Q: What does SevenNet-0+D3(BJ) (machine-learned potential) give for ScSiTe₃ (R3̄, rhombohedral)?
A: The lowest optical phonon frequency at Γ (imaginary shown as negative) is 48.32 cm-1.

Task: estimate the DFT (PBEsol) result for the hafnium ruthenium nitride Hf₃Ru₄N₇ (C2/m, monoclinic).
Answer: lowest optical phonon frequency at Γ (imaginary shown as negative) -159.3 cm-1

Task: estimate the rVV10 result for C₁₀H₁₀Cl₂CdN₆O₂ (P1̄, triclinic).
Answer: lowest optical phonon frequency at Γ (imaginary shown as negative) 25.37 cm-1

Task: estimate the MACE-MPA-0 (machine-learned potential) result for IrRhMo₄WTa (Pmm2, orthorhombic).
Answer: lowest optical phonon frequency at Γ (imaginary shown as negative) 41.96 cm-1